Task: estimate the LDA result for AlH3 (Immm).
Answer: E_f -0.1 eV atom⁻¹
Experimentally, AlH3 (hexagonal, R-3c) has a formation enthalpy of -2.75 kcal/mol (298 K).